Formula, Method, Density of states within about 0.2 eV of the Fermi level [states/eV per atom], Mean Fermi velocity [10⁵ m/s]
δ1-molybdenum mononitride, r2SCAN, 0.533, 6.453